Simulation summary

BaAlGaB2O7 (R3) was studied in PBEsol (remark: doubtful: the cell and its end members may not have kept one structure), where its enthalpy of mixing ΔH_mix from the R32 end members BaGa2B2O7 and BaAl2B2O7 equals -2.276 meV/atom.